Calculated properties

HSE06 run on triclinic Ta₂Nb₂As₅P₃ (P1) finished: alloy formation enthalpy from the Cm parent compounds TaNbAs₄ and TaNbP₄ = 21.53 meV atom⁻¹
RPA@r²SCAN run on triclinic TaNbAsP₃ (P1) finished: alloy formation enthalpy from the Cm parent compounds TaNbAs₄ and TaNbP₄ = 7.887 meV atom⁻¹